At the BEEF-vdW level, a Sc_Ta center (next to 5 Se and 1 Te) in ordered TaWSe₃.₅Te₀.₅ (Pm, #6) (1 in 4) (remark: doubtful: it includes the strain energy of another functional's geometry) shows a substitution energy of -0.43 eV.
According to r²SCAN, Sn substituting for Tl in AuTlS2 (P4/mbm) (1 in 8) has a substitution energy of 1.13 eV.
At the r²SCAN level, a Bi_Mg center in Mg₂Pb₃S₅ (C2/m, #12) (1 in 6) shows a substitution energy of 3.04 eV.
According to GGA-PBEsol, Al substituting for Ge (site 9 of 13) in Ge13Si3 (R3m) (1 in 39) (remark: doubtful: it relaxed to a cell whose proportions differ from the given one's by over 8%) has a substitution energy of 0.32 eV.
At the GGA-PBEsol level, Cu substituting for Ni (next to 4 Fe, 5 Ni and 3 Pt) in Fe3Co2Pt3Ni4 (Pm) (1 in 8) shows a substitution energy of 0.24 eV.
At the LDA level, a Ta_Np center in NpSi₃ (P4/mmm, #123) (1 in 8) (remark: doubtful: it includes the strain energy of another functional's geometry) shows a substitution energy of 1.54 eV.
According to r2SCAN+D3(BJ)-ATM, H substituting for O (6-fold site) in CsNaTiO3 (Cmcm) (1 in 18) has a substitution energy of 5.42 eV.
At the r²SCAN level, a Fe_Cu center (site 3 of 3) in TiCu₃Zn₄ (P4/mmm, #123) (1 in 12) (remark: doubtful) shows a substitution energy of 0.71 eV.
According to r²SCAN, a Nb_Ti center (site 1 of 5) in Ti₅Ta₃N₄ (P4mm, #99) (1 in 20) has a substitution energy of 0.30 eV.
According to AM05, a Pb_Ba center in BaTeS₃ (Pnma, #62) (1 in 8) (remark: doubtful: it includes the strain energy of another functional's geometry) has a substitution energy of 3.90 eV.
According to SevenNet-0+D3(BJ) (machine-learned potential), Te substituting for Cu in delafossite ScCuO2 (R-3m) (1 in 7) has a substitution energy of 0.31 eV.
At the PET-MAD-S 1.6 (machine-learned potential) level, a Ta_Zr center in ordered Hf₁.₅Zr₀.₅BiP (P3m1, #156) (1 in 4) shows a substitution energy of 1.94 eV.
According to GGA-PBEsol, Au substituting for Hg (site 1 of 2) in CdHg3Te4 (Amm2) (1 in 12) has a substitution energy of 0.66 eV.
According to HSE06+D3(BJ), Ge substituting for In in Bi2Te3-type In2Te3 (R-3m) (1 in 14) (remark: doubtful: it includes the strain energy of another functional's geometry) has a substitution energy of 0.65 eV.
According to MACE-MPA-0 (machine-learned potential), a Mo_Ta center (site 2 of 2) in ordered Ta₀.₅Nb₀.₅P (C2, #5) (1 in 9) has a substitution energy of 0.58 eV.
According to r2SCAN+rVV10, a P_O center (site 6 of 6) in Ca₂LaNbO₆ (Pc, #7) (1 in 24) has a substitution energy of 6.92 eV.
At the HSE06 level, Ga substituting for Sn in Pd2Sn (Pnma) (1 in 8) shows a substitution energy of -0.27 eV.
At the PET-MAD-S 1.6 (machine-learned potential) level, a Hf_Zr center (7-fold site) in Zr₅Te₄ (I4/m, #87) (1 in 15) shows a substitution energy of 0.48 eV.
According to MACE-MPA-0 (machine-learned potential), Cu substituting for Ni (4-fold site) in Sr2PtNi3Ge4 (C222) (1 in 9) has a substitution energy of 0.15 eV.
According to r²SCAN, an In_Ga center (site 4 of 6) in Ga₃AlN₃As (Pm, #6) (1 in 12) has a substitution energy of 0.12 eV.
According to GGA-PBEsol, Zr substituting for Sr in Sr2NiZn2P3 (P63/mmc) (1 in 12) has a substitution energy of 0.16 eV.
At the HSE06 level, an Al_Ga center (8-fold site) in CaRhGa₃ (I4mm, #107) (1 in 15) shows a substitution energy of -0.18 eV.
According to HSE06, a Hg_Au center in Pt₆AuGa (P4/mmm, #123) (1 in 4) (remark: doubtful: it includes the strain energy of another functional's geometry) has a substitution energy of -0.40 eV.
According to optB86b-vdW, a Hf_Ti center (next to 4 Pt, 4 Ti and 4 Zn) in Ti₃Pt₂Zn (Pmma, #51) (1 in 12) (remark: doubtful: it includes the strain energy of another functional's geometry) has a substitution energy of 0.18 eV.